DLPNO-CCSD(T)/CBS//B3LYP-D4 plus ωB97M-V/SMD solvation predicts that the aqueous cleavage of the Si-N bond of Si(NHSiH3)2F-NHSiH3 (a cluster model of silicon nitride) by water (3 further explicit waters, in pure water, associative path) (remark: this method missed its lab check; the change with temperature is unreliable; ωB97M-V's Si-N barriers are far below those from measured etch rates) has a base-10 logarithm of the per-bond Eyring rate (s⁻¹) in neat water at 80 °C of -0.6 and a base-10 logarithm of the per-bond Eyring rate (s⁻¹) in neat water at 160 °C of 0.0.